Simulation summary

monoclinic sodium manganese zirconium selenide (Na₃Mn₂ZrSe₆) (C2/m, monoclinic) | HSE06 hybrid DFT | calculated bandgap energy 0.00 eV
C10H12Cl2N4O2Zn (P-1) | r2SCAN+rVV10 | calculated bandgap energy 3.23 eV
orthorhombic scandium gold nitride (Sc₃AuN) (Imma, orthorhombic) | r2SCAN meta-GGA | calculated bandgap energy 0.00 eV
trigonal rubidium sodium platinum hydride (RbNaPtH₆) (P312, trigonal) | HSE06 hybrid DFT | calculated bandgap energy 5.03 eV
rhombohedral Mg-Zr compound MgZr₂ (R3̄m, rhombohedral) | r2SCAN meta-GGA | calculated bandgap energy 0.00 eV
Y3Zr4 (P63/m) | r2SCAN meta-GGA | calculated bandgap energy 0.00 eV
monoclinic tantalum niobium telluride (TaNb₂Te₆) (Cm, monoclinic) | r2SCAN+rVV10 | calculated bandgap energy 0.00 eV
monoclinic barium lanthanum gold telluride (BaLaAuTe₃) (P2₁/m, monoclinic) | HSE06 hybrid DFT | calculated bandgap energy 1.02 eV
K3SrCe2O6 (C2/m) | HSE06 hybrid DFT | calculated bandgap energy 0.55 eV
HgH2SeBr2 (Cmc21) | r2SCAN+rVV10 | calculated bandgap energy 2.25 eV
triclinic C₂H₄N₂O₄ (P1̄, triclinic) | r2SCAN+rVV10 | calculated bandgap energy 4.19 eV
monoclinic C₁₂H₁₂N₂O₂ (P2₁/c, monoclinic) | HSE06 hybrid DFT | calculated bandgap energy 4.72 eV
monoclinic barium lanthanum plutonium telluride (Ba₃La₂PuTe₆) (C2/m, monoclinic) | HSE06 hybrid DFT | calculated bandgap energy 0.00 eV
GdPd2Au3 (Imm2) | r2SCAN meta-GGA | calculated bandgap energy 0.00 eV
orthorhombic La-Y-In compound LaY₅In₆ (Immm, orthorhombic) | r2SCAN meta-GGA | calculated bandgap energy 0.00 eV
trigonal francium lithium chromium fluoride (Fr₂LiCrF₆) (P3̄m1, trigonal) | r2SCAN+U | calculated bandgap energy 4.26 eV
orthorhombic thulium ytterbium sulfide (Tm₂YbS₄) (Pnma, orthorhombic) | HSE06 hybrid DFT (remark: 4f levels left out) | calculated bandgap energy 0.93 eV
monoclinic sodium lithium vanadium oxide (NaLi₃V₄O₁₂) (C2, monoclinic) | HSE06 hybrid DFT | calculated bandgap energy 4.65 eV
monoclinic KRhS₂O₈ (C2/m, monoclinic) | HSE06 hybrid DFT | calculated bandgap energy 3.46 eV
orthorhombic V-Pt compound V₂Pt (Fmmm, orthorhombic) | r2SCAN meta-GGA | calculated bandgap energy 0.00 eV
Sc2ZnSi2 (C2/m) | HSE06 hybrid DFT | calculated bandgap energy 0.00 eV
cubic PTO | HSE06 hybrid DFT | calculated bandgap energy 2.73 eV
monoclinic AsSBr (P2₁/c, monoclinic) | HSE06 hybrid DFT | calculated bandgap energy 2.77 eV; vs experiment: AsSBr (phase not stated): optical gap 2.67 eV (absorption edge)
orthorhombic niobium cobalt silicide (NbCoSi) (Pnma, orthorhombic) | HSE06 hybrid DFT | calculated bandgap energy 0.00 eV